{"formula": "beta-Si3N4 (0001)", "sg": "P6_3/m", "case": "4.4 Å thick film", "xc": "r²SCAN", "mean distance to the closest neighbouring atom [Å]": 1.661, "film thickness measured between the outermost atomic centers [Å]": 3.580, "minimum nearest-neighbour distance [Å]": 1.603}
{"formula": "Ru", "case": "(10-10) slab, ca. 9 Å thick, outermost ruthenium exchanged for palladium", "xc": "LDA", "mean distance to the closest neighbouring atom [Å]": 2.608, "vertical distance between the top and bottom atoms [Å]": 7.700, "minimum distance d_min from a substitution site to any atom in the rest of the slab [Å]": 2.629}
{"formula": "HfTa2Mo2C5 (hafnium tantalum molybdenum carbide)", "sg": "C2/m", "case": "(110)-oriented surface, 11.9 Å thick film", "xc": "PBE", "mean distance to the closest neighbouring atom [Å]": 2.098, "film thickness measured between the outermost atomic centers [Å]": 11.24, "minimum nearest-neighbour distance [Å]": 1.865}
{"formula": "BiTaTe4 (bismuth tantalum telluride)", "sg": "Pmn2_1", "case": "(100)-oriented surface, 7.8 Å thick film", "xc": "PBEsol", "mean distance to the closest neighbouring atom [Å]": 2.707, "film thickness measured between the outermost atomic centers [Å]": 7.740, "minimum nearest-neighbour distance [Å]": 2.586}
{"formula": "TiP-type HfP (11-20)", "sg": "P6_3/mmc", "case": "9.1 Å thick film", "xc": "r²SCAN", "mean distance to the closest neighbouring atom [Å]": 2.513, "film thickness measured between the outermost atomic centers [Å]": 7.705, "minimum nearest-neighbour distance [Å]": 2.447}
{"formula": "As2Se3", "sg": "P21/c", "case": "sheet, 2 layers", "xc": "PBE+D3(BJ)", "mean distance to the closest neighbouring atom [Å]": 2.425, "vertical distance between the top and bottom atoms [Å]": 8.049, "mean interlayer spacing ⟨d⟩ [Å]": 4.885}
{"formula": "rock-salt ScN (001)", "sg": "Fm-3m", "case": "11.3 Å thick film", "xc": "PBE", "mean distance to the closest neighbouring atom [Å]": 2.204, "film thickness measured between the outermost atomic centers [Å]": 8.918, "minimum nearest-neighbour distance [Å]": 2.182}
{"formula": "brizziite (NaSbO3)", "case": "(11-20)-oriented surface, 5.3 Å thick film", "xc": "r²SCAN", "mean distance to the closest neighbouring atom [Å]": 1.987, "film thickness measured between the outermost atomic centers [Å]": 5.070, "minimum nearest-neighbour distance [Å]": 1.855}
{"formula": "intermetallic Pd2Ni3 (100)", "sg": "C2/m", "case": "3.7 Å thick film", "xc": "PBEsol", "mean distance to the closest neighbouring atom [Å]": 2.465, "film thickness measured between the outermost atomic centers [Å]": 2.765, "minimum nearest-neighbour distance [Å]": 2.460}
{"formula": "HfC", "sg": "P63mc", "case": "(11-20) surface, 9.5 Å film", "xc": "PBEsol", "mean distance to the closest neighbouring atom [Å]": 2.158, "film thickness measured between the outermost atomic centers [Å]": 7.660, "minimum nearest-neighbour distance [Å]": 2.133}
{"formula": "Ta2NbGe3Si3 (001)", "sg": "C2", "case": "6.7 Å thick film", "xc": "PBE", "mean distance to the closest neighbouring atom [Å]": 2.625, "film thickness measured between the outermost atomic centers [Å]": 4.851, "minimum nearest-neighbour distance [Å]": 2.546}
{"formula": "CsCl-type KCl (110)", "case": "10.8 Å thick film", "xc": "PBE", "mean distance to the closest neighbouring atom [Å]": 3.278, "film thickness measured between the outermost atomic centers [Å]": 8.149, "minimum nearest-neighbour distance [Å]": 3.256}
{"formula": "Nb2CN (100)", "sg": "Imm2", "case": "4.5 Å thick film", "xc": "r²SCAN", "mean distance to the closest neighbouring atom [Å]": 2.095, "film thickness measured between the outermost atomic centers [Å]": 2.776, "minimum nearest-neighbour distance [Å]": 2.023}
{"formula": "body-centered cubic Mo (111)", "case": "4.5 Å thick film", "xc": "PBEsol", "mean distance to the closest neighbouring atom [Å]": 2.451, "film thickness measured between the outermost atomic centers [Å]": 3.097, "minimum nearest-neighbour distance [Å]": 2.391}
{"formula": "AlNbO4", "sg": "Cmmm", "case": "(100) surface, 9.5 Å film", "xc": "LDA", "remark": "doubtful", "mean distance to the closest neighbouring atom [Å]": 1.856}
{"formula": "NiBr2 (nickel bromide)", "sg": "R-3m", "case": "two-dimensional structure, thickness of 3 layers", "xc": "PBE+D3(BJ)", "mean distance to the closest neighbouring atom [Å]": 2.530, "vertical distance between the top and bottom atoms [Å]": 14.94, "mean interlayer spacing ⟨d⟩ [Å]": 6.059}
{"formula": "NiCo2Si6 (nickel cobalt silicide)", "sg": "P-3m1", "case": "(11-20)-oriented surface, 3.8 Å thick film", "xc": "r²SCAN", "mean distance to the closest neighbouring atom [Å]": 2.270, "film thickness measured between the outermost atomic centers [Å]": 2.092, "minimum nearest-neighbour distance [Å]": 2.252}
{"formula": "Al4P3As (11-20)", "sg": "R3m", "case": "7.9 Å thick film", "xc": "PBE", "mean distance to the closest neighbouring atom [Å]": 2.361, "film thickness measured between the outermost atomic centers [Å]": 6.641, "minimum nearest-neighbour distance [Å]": 2.334}
{"formula": "Cu", "sg": "Fm-3m", "case": "(111) surface, 12.6 Å film", "xc": "PBE", "mean distance to the closest neighbouring atom [Å]": 2.558, "film thickness measured between the outermost atomic centers [Å]": 10.46, "minimum nearest-neighbour distance [Å]": 2.557}
{"formula": "Al2PAs (11-20)", "sg": "R3m", "case": "7.9 Å thick film", "xc": "PBE", "mean distance to the closest neighbouring atom [Å]": 2.388, "film thickness measured between the outermost atomic centers [Å]": 6.612, "minimum nearest-neighbour distance [Å]": 2.333}
{"formula": "Ga2AlNAs2 (100)", "sg": "I-4m2", "case": "5.7 Å thick film", "xc": "PBE", "mean distance to the closest neighbouring atom [Å]": 2.214, "film thickness measured between the outermost atomic centers [Å]": 4.605, "minimum nearest-neighbour distance [Å]": 1.959}
{"formula": "YIn2N3", "sg": "Immm", "case": "(001) surface, 14.9 Å film", "xc": "PBE", "mean distance to the closest neighbouring atom [Å]": 2.310, "film thickness measured between the outermost atomic centers [Å]": 13.25, "minimum nearest-neighbour distance [Å]": 2.258}
{"formula": "In5P3AsSb (11-20)", "sg": "R3m", "case": "8.7 Å thick film", "xc": "PBE", "mean distance to the closest neighbouring atom [Å]": 2.610, "film thickness measured between the outermost atomic centers [Å]": 7.895, "minimum nearest-neighbour distance [Å]": 2.544}
{"formula": "Sb2SeTe2", "sg": "R3m", "case": "sheet, 2 layers", "xc": "PBE+D3(BJ)", "mean distance to the closest neighbouring atom [Å]": 2.952, "vertical distance between the top and bottom atoms [Å]": 17.03, "mean interlayer spacing ⟨d⟩ [Å]": 9.779}